First-principles data

Crystal; Case; Functional; Remark; Result
HfO2-on-silicon system with (001) substrate orientation; "O vacancy with added 2 H (charge 0; at the interface; nearest its centre are Si at 1.2 Å, H at 1.5 Å and O at 1.5 Å) in a stack"; PBEsol on HSE06 geometries; "atoms' shifts narrowly missed their lab check; one small model of the interface"; "initial-state O 1s binding-energy shift caused by the defect (one atom 4.6 Å from the defect's centre, the lower in value of 2 sorts there) -0.08 eV; initial-state O 1s binding-energy shift caused by the defect (one atom 4.6 Å from the defect's centre, the higher in value of 2 sorts there) 0.03 eV; initial-state Si 2p binding-energy shift caused by the defect (one atom 5.2 Å from the defect's centre) 0.01 eV; initial-state Si 2p binding-energy shift caused by the defect (one atom 5.4 Å from the defect's centre) 0.01 eV; initial-state Si 2p binding-energy shift caused by the defect (one atom 5.5 Å from the defect's centre) 0.01 eV"
Hf0.5Zr0.5O2/SiO2 gate stack on Si(001); "interstitial H (charge -1; 1.8 Å into the amorphous SiO2 from the SiO2/Hf0.5Zr0.5O2 interface nearest the channel's lower face; nearest its centre are H at 0.0 Å, Hf at 1.9 Å and O at 2.6 Å) in a stack"; PBEsol on HSE06 geometries; "atoms' shifts narrowly missed their lab check; one small model of the interface"; "initial-state O 1s binding-energy shift caused by the defect (one atom 3.2 Å from the defect's centre) -0.32 eV; initial-state Si 2p binding-energy shift caused by the defect (one atom 3.3 Å from the defect's centre) -0.36 eV; initial-state O 1s binding-energy shift caused by the defect (mean over 2 atoms 3.5 Å from the defect's centre) -0.26 eV; initial-state Si 2p binding-energy shift caused by the defect (one atom 3.5 Å from the defect's centre) -0.40 eV; initial-state O 1s binding-energy shift caused by the defect (one atom 3.6 Å from the defect's centre) -0.42 eV; initial-state Si 2p binding-energy shift caused by the defect (one atom 3.8 Å from the defect's centre) -0.40 eV"
a-Hf0.5Zr0.5O2/a-SiO2 stack; "interstitial H (charge +1; 4.6 Å into the amorphous Hf0.5Zr0.5O2 from the interface; nearest its centre are H at 0.0 Å, O at 1.0 Å and O at 2.2 Å) in a stack"; PBEsol on HSE06 geometries; "atoms' shifts narrowly missed their lab check; one small model of the interface"; "initial-state O 1s binding-energy shift caused by the defect (one atom 1.0 Å from the defect's centre) 1.63 eV; initial-state O 1s binding-energy shift caused by the defect (one atom 2.2 Å from the defect's centre) 0.25 eV; initial-state O 1s binding-energy shift caused by the defect (one atom 2.3 Å from the defect's centre) 0.23 eV; initial-state O 1s binding-energy shift caused by the defect (one atom 2.4 Å from the defect's centre) 0.21 eV; initial-state O 1s binding-energy shift caused by the defect (one atom 2.7 Å from the defect's centre) 0.22 eV; initial-state Hf 4f binding-energy shift caused by the defect (one atom 2.7 Å from the defect's centre, the lower in value of 2 sorts there) 0.34 eV"
SiO2 on polar GaN surfaces; "interstitial H (charge +1; 3.4 Å into the amorphous SiO2 from the interface at the N face (000-1) of GaN; nearest its centre are H at 0.0 Å, O at 1.0 Å and Si at 2.3 Å) in a stack"; PBEsol on HSE06 geometries; "atoms' shifts narrowly missed their lab check; one small model of the interface"; "initial-state O 1s binding-energy shift caused by the defect (one atom 1.0 Å from the defect's centre) 3.13 eV; initial-state Si 2p binding-energy shift caused by the defect (one atom 2.3 Å from the defect's centre) 1.57 eV; initial-state Ga 2p binding-energy shift caused by the defect (one atom 2.4 Å from the defect's centre) 1.35 eV; initial-state O 1s binding-energy shift caused by the defect (mean over 2 atoms 2.5 Å from the defect's centre) 0.75 eV; initial-state O 1s binding-energy shift caused by the defect (one atom 2.6 Å from the defect's centre) 0.64 eV; initial-state O 1s binding-energy shift caused by the defect (one atom 2.8 Å from the defect's centre) 0.89 eV"